Calculated properties

According to GGA-PBE, MgCuZnO3 (P3m1, #156) (remark: doubtful: it includes the strain energy of another functional's geometry) has a formation energy of -1.46 eV per atom.

According to MACE-MPA-0 (machine-learned potential), In5NP2As2 (R3m) has a formation energy of -0.07 eV per atom.